Simulation summary

rev-vdW-DF2//r2SCAN+rVV10 run on Cu(100) clean surface, reaction SiH2Cl2 → SiH2Cl* + Cl* (dissociative adsorption), periodic surface cell, 1.01 nm² (remark: not checked against measurements) finished: adsorption energy before reaction (negative if bound) = -0.55 eV, reaction energy (from the separated reactants to the product) = -1.07 eV, reaction energy (from the separated reactants to the product, at the best site found) = -1.28 eV
DFT (r2SCAN) run on AlN (P63mc) with P on 2.78% of the N sites (1.3×10²¹ cm⁻³), periodic array of neutral dopants, at the undoped r2SCAN lattice, no spin-orbit coupling (remark: not checked against measurements; the valence band edge is ill-defined) finished: shift on doping of the lowest level into which the valence band edge splits = -0.227 eV, spectral weight of the lowest level into which the valence band edge splits = 64 %, shift on doping of the second-lowest level into which the valence band edge splits = 0.510 eV, spectral weight of the second-lowest level into which the valence band edge splits = 34 %
r2SCAN ΔSCF on r2SCAN+rVV10 geometries run on hydroxylated monoclinic HfO2(-111), with 2.3 terminal OH and 2.3 bridging OH per nm², surface Hf atom (bonded to 7 O; 1.5 Å below the adsorbate-free surface's top heavy atom) beside intact adsorbed WCl6, coverage 0.76 per nm² (remark: its lab check passed, but had no case like this; its calibration, in a metal, may not carry over; at best metastable, as a reacted form is lower; a bond of the surface opens; less sure for a transition metal in a compound) finished: core-level Hf 4f7/2 binding energy (from the vacuum level of the adsorbate-free surface, calibrated to one measured line) = 21.05 eV
harmonic transition-state theory on RPBE//rev-vdW-DF2 run on dissociation of adsorbed Rh(CH2CHCH2)(CO)2 into adsorbed Rh(CH2CHCH2)(CO) and CO on the Al/Rh-terminated RhAl(110) surface bearing 4.0 C2H5 per nm², cell cross-section 1.01 nm^2 (remark: the layer rearranges into a higher form than its reference, and a lower one may exist; may be too fast, as any rise to the separated fragments isn't counted; the reactant is unbound in this method, so this means little) finished: log10 of the forward rate constant in s⁻¹ (200 °C) = 11.6, log10 of the forward rate constant in s⁻¹ (300 °C) = 11.8, log10 of the forward rate constant in s⁻¹ (400 °C) = 12.0
DFT (r2SCAN) run on Ag migration in bulk Ir (remark: this method missed its lab check) finished: activation energy including any defect formation = 4.04 eV
r2SCAN+rVV10//rev-vdW-DF2 run on CH3C(CH2)CH3 adsorbed on the Hf/N termination of HfN(100) (remark: the same calculation in rev-vdW-DF2 missed its lab check on binding energies) finished: harmonic free energy of adsorption at 10 Pa (200 °C) = -0.17 eV, harmonic free energy of adsorption at 10 Pa (300 °C) = 0.09 eV, harmonic free energy of adsorption at 10 Pa (400 °C) = 0.35 eV
PBEsol on HSE06 geometries run on beta-silicon nitride (P63/m), Hg substitutional on Si (Hg_Si), charge +1, spin 3/2, about C1 symmetry, nucleus: Hg with 4 N at 2.04 to 2.15 Å, part of the defect, 2.13 Å from the atom with the most spin (remark: the ground state is unsure; the isotropic part lacks core polarization) finished: isotropic ¹⁹⁹Hg hyperfine coupling a = -242 MHz, axial ¹⁹⁹Hg hyperfine coupling b (A∥ = a + 2b) = 6.96 MHz
hybrid DFT (HSE06) run on V_Si near the Al2O3/4H-SiC(0001) interface, in 4H-SiC at a depth of 4.0 Å from its C-face (000-1) interface with Al2O3 (no. 2), 4 C in the site's first shell (remark: one site in one model; a metastable level; the defect moves or rebonds away from this site; includes a wider rearrangement of the stack; involves a charge that breaks a bond of the interface's own; a broken-symmetry spin state; this method missed its lab check; includes rebonding) finished: vertical level above valence band of 4H-SiC (charge 0 to -1) = 2.98 eV, relaxation energy after the vertical transition (charge 0 to -1) = 0.92 eV, mass-weighted displacement ΔQ between the charge states (0/-1) = 17.2 amu^½ Å
hybrid DFT (HSE06) run on c-boron nitride, Ti substitutional on B (Ti_B), charge state -1, S = 1, approximately T_d symmetry finished: net spin on all the B atoms = 0.18 electrons, net spin on all the N atoms = 0.24 electrons, net spin on all the Ti atoms = 1.58 electrons
DFT (r2SCAN) run on amorphous InGaO_x (In/Ga = 3/1), O atom (bonded to 2 In and 1 Ga; 2.99 Å from the defect) at an O vacancy holding one H (charge +1; as H on metal; the missing O was bonded to 3 In; nearest metals In at 2.2 Å, In at 2.5 Å, In at 2.6 Å, In at 2.8 Å and Ga at 3.0 Å) (remark: not checked against measurements; a learned potential made the glass; without the cell's charged background, about 0.2 eV higher per unit of positive charge; with the core hole its sign may differ) finished: initial-state O 1s binding-energy shift (relative to its element's mean in the defect-free film) = 0.31 eV, initial-state O 1s binding-energy shift (relative to the same atom without the defect) = 0.21 eV
PBEsol ΔSCF on r2SCAN+rVV10 geometries run on hydroxylated hexagonal La2O3(0001), with 10.0 OH per nm², C atom (in C6H17N2OZr; bonded to 3 H and C; one of 2 alike) of the adsorbed product of the step O-Zr(NEtMe)3* + H2O → O-Zr(NEtMe)2(OH)* + HNEtMe (earlier: Zr(NEtMe)4 binds at O-H and loses NEtMe as HNEtMe), coverage 0.83 per nm² (remark: its lab check passed, but had no case like this; one of several forms of this termination; the surface is metastable, as it has a lower form; the product may have lower forms; a little less sure, as it converged slowly) finished: core-level C 1s binding energy (from the vacuum level of the adsorbate-free surface, calibrated to one measured line) = 288.91 eV
PBEsol ΔSCF on r2SCAN+rVV10 geometries run on pristine anatase TiO2(101), surface Ti atom (bonded to 5 O, and to S of the adsorbate; 0.8 Å below the adsorbate-free surface's top heavy atom) beside intact adsorbed thiophene, coverage 0.86 × 10¹⁴ cm⁻² (remark: its lab check passed, but had no case like this; its calibration, in a metal, may not carry over; less sure, as electrons probably drifted into a level that the hole pulls down; less sure for a transition metal in a compound) finished: core-level Ti 2p3/2 binding energy (from the vacuum level of the adsorbate-free surface, calibrated to one measured line) = 462.88 eV
optB88-vdW on rev-vdW-DF2 geometries run on clean GaN(10-10) surface, ordered monolayer of the thiol C11H25NS (R-SH → RS* + H*, R = 11-aminoundecyl, H* on a surface anion), 3.04 molecules/nm², 1 per cell (remark: not checked against measurements) finished: reaction energy per molecule (from the uncoated surface and the gas, negative if favourable) = -4.11 eV
DFT (r2SCAN) run on CuAu-I ordered InGaAs2, S-vacancy pair (S_As–V_As), 0 charge state, (001) monolayer superlattice of In and Ga planes approximating the largely random alloy (remark: such values missed their lab check; one k-point can split like atoms by about 0.3 eV) finished: initial-state As 3d binding-energy shift from the perfect crystal (one atom 2.9 Å from the defect's centre, the lower in value of 2 sorts there) = -0.12 eV, initial-state As 3d binding-energy shift from the perfect crystal (one atom 2.9 Å from the defect's centre, the higher in value of 2 sorts there) = 0.05 eV, initial-state As 3d binding-energy shift from the perfect crystal (one atom 4.5 Å from the defect's centre) = 0.21 eV, initial-state As 3d binding-energy shift from the perfect crystal (one atom 4.7 Å from the defect's centre) = -0.03 eV, initial-state As 3d binding-energy shift from the perfect crystal (one atom 5.1 Å from the defect's centre) = -0.29 eV, initial-state As 3d binding-energy shift from the perfect crystal (one atom 5.3 Å from the defect's centre) = 0.02 eV
r2SCAN on HSE06 geometries run on carbon (Fd-3m), Ge-O pair (Ge_C–O_C), charge -1, spin 1/2, about C1 symmetry, nucleus: C with 4 C at 1.53 to 1.55 Å, 2.32 Å from the atom with the most spin finished: net spin on the atom (in its Voronoi cell) = 0.020 electrons
DFT (r2SCAN) run on silicon, Zn-Si pair (Zn_Si–Si_i), total magnetic moment 1 μB for q = +1 and 0 μB for q = 0 (remark: it has rearranged away from the named sites; such values missed their lab check) finished: emission width at 0 K (electron capture at charge +1) = 0.04 eV, emission width at 0 K (hole capture at charge 0) = 0.04 eV
PBEsol on r2SCAN geometries run on an extra Nb atom in amorphous Ru50Ti50, relaxed from the largest voids, mean over sites (remark: the same calculation in r2SCAN missed its lab check; a learned potential made the glass; single hops understate the barrier to diffusion) finished: barrier of the easiest single hop = 1.32 eV
hybrid DFT (HSE06) run on Si dangling bond (backed by two O and one Si) with added S near the interface of SiO2 on Si0.75Ge0.25(110) strained to Si, 1.4 angstroms inside the SiO2 (amorphous) from interface 1 (remark: one site in one model; the passivant also bonds to other atoms) finished: net spin moment (charge state -1) = 0.00 μB, length of the S atom's shortest bond, to Si (charge state -1) = 2.071 Å, intrinsic atomic orbital (IAO) charge of the S atom (charge state -1) = -0.49 e
HSE06 on r2SCAN geometries run on amorphous InGaO_x (In/Ga = 1/2), Ga atom (neighbours O at 1.81, 1.88 and 1.94 Å; H at 1.53 Å; nearest metal Ga at 3.04 Å; 1.53 Å from the defect) at an O vacancy holding two H (charge 0; as two H on metals; the missing O was bonded to 2 Ga; nearest metals Ga at 1.7 Å, Ga at 1.9 Å, Ga at 2.6 Å, In at 3.4 Å and In at 3.5 Å) (remark: such values missed their lab check; a learned potential made the glass; includes a lasting rearrangement of the glass) finished: quadrupole coupling C_Q of ⁷¹Ga = -33.9 MHz, field-gradient asymmetry η = 0.74
r2SCAN+rVV10 run on organosilica glass (SiCOH) with equimolar CH3 and Si (model composition Si22C22O33H66), reaction Si-O + H2S → Si-SH + H-O of one molecule with one Si-O bond, in the pre-reaction complex at one 1.63 Å bond selected for its low-energy transition state, attacked Si coordinated to 3 O and 1 C, leaving O to 2 Si at 132° to that bond (remark: the glass is a bond-switching model) finished: Bader charge of the attacked Si = 3.16 e, Bader charge of the leaving O = -1.64 e, Bader charge of the molecule's S = -0.01 e, Bader charge of the transferred H = 0.02 e
DFT (r2SCAN) run on ceria (CeO2) (Fm-3m), Rh on Ce's site finished: distance from the Rh atom to its nearest neighbour, O (charge +5) = 1.93 Å, displacement of the Rh atom from the lattice site (charge +5) = 0.50 Å, distance from the Rh atom to its nearest neighbour, O (charge +4) = 1.92 Å, displacement of the Rh atom from the lattice site (charge +4) = 0.47 Å, distance from the Rh atom to its nearest neighbour, O (charge -1) = 2.13 Å, displacement of the Rh atom from the lattice site (charge -1) = 0.00 Å
harmonic transition-state theory on optB88-vdW//rev-vdW-DF2 run on bond scission in adsorbed SiCl2F yielding SiClF* + Cl* on the Si/Ti-terminated (131) plane of the C54 polymorph of TiSi2 (Miller indices for a < b < c) (remark: the same calculation in rev-vdW-DF2 missed its lab check on barriers) finished: log10 of the forward rate constant in s⁻¹ (200 °C) = 12.2, log10 of the forward rate constant in s⁻¹ (300 °C) = 12.3, log10 of the forward rate constant in s⁻¹ (400 °C) = 12.4, log10 of the backward rate constant in s⁻¹ (300 °C, per site at unit coverages) = 5.7
r2SCAN with HSE06 band edges run on B-niobium pentoxide (C2/c), interstitial Co atom (Co_i), μ_i = μ_i(pure element) for every species (remark: a lower state may be missing; not checked against measurements) finished: formation energy with Fermi level in mid gap = -1.96 eV, most stable charge with Fermi level in mid gap = 3 e
transition-state theory with Eckart tunneling on CCSD(T)//ωB97X-D3(BJ) run on gas-phase reaction Ta(CH3)2Cl3 + HCl → Ta(CH3)Cl4 + CH4 (remark: the same calculation in ωB97M-V missed its lab check on rates; its basis overbinds saddles with such heavy atoms, so the barrier is probably too low) finished: log10 of the rate constant in cm³ molecule⁻¹ s⁻¹ (100 °C, high-pressure limit) = -18.4, log10 of the rate constant in cm³ molecule⁻¹ s⁻¹ (200 °C, high-pressure limit) = -17.4, log10 of the rate constant in cm³ molecule⁻¹ s⁻¹ (300 °C, high-pressure limit) = -16.7, log10 of the rate constant in cm³ molecule⁻¹ s⁻¹ (400 °C, high-pressure limit) = -16.2
r2SCAN-D4//ωB97X-D3(BJ) run on gas-phase ligand exchange Cu(iPr-amd) + SiH(CH3)3 → CuH + Si(CH3)3(N(C(CH3)(NCH(CH3)2))(CH(CH3)2)), iPr-amd: N,N'-diisopropylacetamidinate (remark: not checked against measurements) finished: reaction enthalpy at 298 K = 20.9 kJ/mol
r2SCAN-D4/SMD//B3LYP-D4 run on Si-Si cleavage reaction between F⁻(aq) and the SiF3-SiH(SiH3)2 cluster model of silicon, plus 3 explicit H2O, etchant conc. 1 M, proceeding associatively (remark: this method missed its lab check; in ωB97M-V/SMD it lies below a neighboring minimum, so is no barrier from that side) finished: Gibbs energy of the fourth transition state relative to the separated reactants (2 H transfers, 25 °C) = -7.6 kJ/mol
HSE06 ΔSCF run on amorphous Al2O3/amorphous SiO2 heterostructure, Si atom (bonded to 3 O at 1.63 to 1.65 Å and 1 Si at 2.50 Å; 1.2 Å from the defect's centre; 3.8 Å into the amorphous SiO2 from the interface) at an O vacancy (charge 0; 2.9 Å into the amorphous SiO2 from the interface) in a stack (remark: atoms' shifts narrowly missed their lab check; one small model of the interface; the frozen core made Si's shifts 12% too large in test molecules) finished: core-level Si 2p binding-energy shift (relative to the same atom without the defect) = -0.44 eV
r2SCAN+rVV10 run on amorphous-phase Zr2Al2O7, one Ar atom, static geometry at the minimum-energy site of one simulation cell, centre 1.58 Å from the closest atom of the guest-free glass, closest contact Ar···O = 2.54 Å (remark: a learned potential made the glass; bonds of the glass change) finished: Bader charge of Ar = -0.03 e, largest displacement of an atom of the glass = 1.34 Å, strain energy of the glass = 1.34 eV, strain energy that stays once the gas is removed = 0.91 eV
DFT (r2SCAN) run on H impurity at the Σ5 (310)[001] symmetric tilt grain boundary in face-centered cubic Al, most stable interstitial segregation site, A = 1.01 nm² per solute atom (remark: this method missed its lab check) finished: segregation energy from an interstitial site in bulk Al (negative if bound) = -0.37 eV
DD-PBE0 on HSE06 geometries run on sinoite (disilicon dinitride oxide), Mn substitutional on Si (Mn_Si), charge +1, spin 1, about C1 symmetry, nucleus: N with 1 Mn at 1.76 Å and 2 Si at 1.76 Å, 1.76 Å from the atom with the most spin, the lower in isotropic coupling's size of 2 such (remark: the sign means little, as η is near 1) finished: quadrupole coupling eQVzz/h of ¹⁴N = 1.93 MHz
RPBE//rev-vdW-DF2 run on the reaction AlHF* → AlH* + F* on Pt(111) (remark: the saddle has no imaginary mode on a rigid slab) finished: activation barrier from the adsorbed reactant = 1.75 eV
DFT (r2SCAN) run on interstitial H near the a-ZrO2/a-Al2O3 interface, 0.3 Å from interface 2 in a-Al2O3, bonded to 1 O for q = +1 and to 2 Zr for q = -1 (remark: one site in one model; a metastable level in HSE06; the H stays a proton, with its electrons on the stack's own atoms; the same calculation in HSE06 missed its lab check) finished: transition level above valence band of amorphous ZrO2 (0/-1) = 1.14 eV